DFT results

When PtBiTe (space group P2_13) is calculated with r2SCAN+rVV10, the calculated density is 11.80 g cm⁻³, the energy above the lowest-energy combination of other phases is -14 meV per atom, the atomisation energy per atom is 4.09 eV/atom and the DOS at the Fermi level is 0.46 per eV per atom. Experimentally, PtBiTe (maslovite, Pa-3) has a density of 11.81 g/cm³ (calculated from X-ray cell).

We ran r2SCAN meta-GGA on ordered Hf0.2Zr0.8C (space group I4/mmm) and found that its calculated density is 7.73 g cm⁻³, its energy above the lowest-energy combination of other phases is 3 meV per atom, its atomisation energy per atom is 7.74 eV/atom and its DOS at the Fermi level is 0.12 per eV per atom.

When Al2Te2Se (space group Imm2) is calculated with r2SCAN+rVV10, the calculated density is 4.33 g cm⁻³, the energy above the lowest-energy combination of other phases is 22 meV per atom and the atomisation energy per atom is 3.71 eV/atom.

When Sc3Sb2Te (space group Immm) is calculated with r2SCAN+rVV10, the calculated density is 5.57 g cm⁻³, the energy above the lowest-energy combination of other phases is 14 meV per atom, the atomisation energy per atom is 4.68 eV/atom and the DOS at the Fermi level is 0.37 per eV per atom.

When NiFeAs4 (space group P2/m) is calculated with r2SCAN meta-GGA, the calculated density is 7.29 g cm⁻³, the energy above the lowest-energy combination of other phases is -8 meV per atom, the atomisation energy per atom is 3.68 eV/atom and the DOS at the Fermi level is 0.18 per eV per atom. As measured, Fe0.5Ni0.5As2 (alloy, loellingite, Pnnm) has a density of 7.28 g/cm³.

We ran r2SCANh on DyBi2O4Cl (space group P4/mmm) and found that its calculated density is 8.52 g cm⁻³ and its energy above the lowest-energy combination of other phases is -86 meV per atom.

We ran r2SCAN meta-GGA on V5C2 (space group C2/c) and found that its calculated density is 6.25 g cm⁻³, its energy above the lowest-energy combination of other phases is 34 meV per atom, its atomisation energy per atom is 5.94 eV/atom and its DOS at the Fermi level is 0.39 per eV per atom.

We ran r2SCAN meta-GGA on zircon-type yttrium arsenate (space group I4_1/amd) and found that its calculated density is 4.81 g cm⁻³, its energy above the lowest-energy combination of other phases is -188 meV per atom and its atomisation energy per atom is 5.65 eV/atom. When it is measured, the density is 4.85 g/cm³ (chernovite (zircon type)).

When Zn5Ir3 (space group Amm2) is calculated with r2SCAN meta-GGA, the calculated density is 13.58 g cm⁻³, the atomisation energy per atom is 3.75 eV/atom and the DOS at the Fermi level is 0.353 per eV per atom.

When TaTi3N2 (space group Cmcm) is calculated with r2SCAN meta-GGA, the calculated density is 7.76 g cm⁻³, the energy above the lowest-energy combination of other phases is 64 meV per atom, the atomisation energy per atom is 6.60 eV/atom and the DOS at the Fermi level is 0.40 per eV per atom.

We ran r2SCAN meta-GGA on AuCo2Tm5 (space group I4/mcm) and found that its calculated density is 10.95 g cm⁻³ and its DOS at the Fermi level is 0.62 per eV per atom.

When In2CuSm (space group Cmcm) is calculated with r2SCAN meta-GGA, the calculated density is 8.38 g cm⁻³, the energy above the lowest-energy combination of other phases is 31 meV per atom and the DOS at the Fermi level is 0.41 per eV per atom.

We ran r2SCAN meta-GGA on CuBiS2 (space group Pnma) and found that its calculated density is 6.35 g cm⁻³, its energy above the lowest-energy combination of other phases is -10 meV per atom and its atomisation energy per atom is 3.38 eV/atom. Measurements on it find a density of 6.429 g/cm³ (emplectite, calculated from X-ray cell).

When NiAsO3 (space group P1) is calculated with r2SCAN+U, the calculated density is 5.02 g cm⁻³ and the energy above the lowest-energy combination of other phases is 55 meV per atom.

When manganese gallium selenide (space group I-4) is calculated with r2SCAN meta-GGA, the calculated density is 4.81 g cm⁻³, the energy above the lowest-energy combination of other phases is -16 meV per atom and the atomisation energy per atom is 3.51 eV/atom.

When BeCsBr3 (space group R3m) is calculated with r2SCAN+rVV10, the calculated density is 3.85 g cm⁻³, the energy above the lowest-energy combination of other phases is 37 meV per atom and the atomisation energy per atom is 3.35 eV/atom.